Simulation summary

formula & space group & case & method & cubic forces at classical thermal displacements percent of harmonic & four phonon percent of heat carrying phonons scattering & tunnelling percent of conductivity \\
\hline
Gd2GeCl2 & P-3m1, no. 164 & temp. 300 K & r2SCAN+rVV10 & 21 & 6 & 1 \\
potassium metatitanate & Cmcm, no. 63 & temp. 300 K & r2SCAN & 17 & 23 & 17 \\
Sr3Ge2P4 & P2_1/c, no. 14 & temp. 600 K & r2SCAN+rVV10 & 26 & 8 & 14 \\
Janus SnSeS & P3m1 & at 300 K & r2SCAN+rVV10 & 16 & 5 & 1 \\
antifluorite disodium telluride & - & temp. 300 K & r2SCAN+rVV10 & 29 & 12 & 2 \\
SrLaMo2O8 & I-4 & at 300 K & r2SCAN+U & 16 & 4 & 10 \\
Na4Al3Ge3O12Br & P-43n & at 300 K & r2SCAN & 16 & 13 & 12 \\
olivine manganese(II) orthogermanate & - & temp. 300 K & r2SCAN+U & 16 & 10 & 13 \\
Sr3ScP3 & Pnma & at 600 K & r2SCAN+rVV10 & 25 & 12 & 21 \\
MnCrSnO6 & P42nm & at 300 K & r2SCAN+U & 13 & 2 & 3 \\
Al6(BO3)5F3 & P63/m & at 600 K & r2SCAN & 16 & 5 & 20 \\
Ag2CaF8 & I422, no. 97 & temp. 300 K & r2SCAN & 18 & 26 & 18 \\
Ni5Sr6O15 & R32, no. 155 & temp. 600 K & r2SCAN+U & 20 & 17 & 46 \\
tantalum(IV) oxide & I4_1/a, no. 88 & temp. 600 K & r2SCAN & 21 & 7 & 17 \\
MoCrO3 & R-3, no. 148 & temp. 600 K & r2SCAN+U & 21 & 4 & 2 \\
CaBaAs2 & P-6m2, no. 187 & temp. 600 K & r2SCAN+rVV10 & 30 & 12 & 3 \\
CuGdS2 & P2_1/c, no. 14 & temp. 300 K & r2SCAN & 20 & 17 & 13 \\
chalcopyrite SnBeP2 & - & temp. 600 K & r2SCAN & 22 & 15 & 1 \\
PtBa3Se2 & Immm, no. 71 & temp. 300 K & r2SCAN+rVV10 & 20 & 12 & 3 \\
barium hexathiodiphosphate(IV) & P2_1/c, no. 14 & temp. 600 K & r2SCAN+rVV10 & 23 & 13 & 20 \\
InP2S6 & R3 & at 300 K & r2SCAN+rVV10 & 19 & 7 & 3 \\
Ta3SBr7 & Cm, no. 8 & temp. 600 K & r2SCAN+rVV10 & 21 & 7 & 4 \\
B8 magnesium telluride & - & temp. 300 K & r2SCAN+rVV10 & 21 & 8 & 5 \\
double perovskite LiBa2ReO6 & Fm-3m & at 300 K & r2SCAN & 17 & 14 & 13 \\